Simulation summary

At the r2SCAN+rVV10 level, one He atom on free-standing monolayer 1H-MoS2 with a vacancy of one Mo and three of its S neighbours (cut from the upper face) (remark: the defect has reconstructed, with an atom moved to another site) shows a zero-point correction to the energy relative to the free gas (at the transition state for passing through) of 0.080 eV.